non-crystalline Ga-Zn oxide of metal composition Ga:Zn = 1:5, O atom (neighbours Zn at 1.94 Å (which has 4 O), Zn at 1.99 Å (4 O), Zn at 2.00 Å (4 O), Ga at 2.09 Å (5 O); 2.42 Å from the defect) at interstitial H (charge 0; as H on metal; nearest metals Zn at 1.7 Å, Zn at 1.7 Å, Zn at 2.4 Å, Ga at 3.0 Å and Ga at 3.3 Å) by DFT (r2SCAN) (remark: a learned potential made the glass; this form is never the stable one in HSE06) → s contribution to the local spin moment in the PAW sphere 0.003 electrons, p-projected spin density integrated over the atomic PAW sphere 0.104 electrons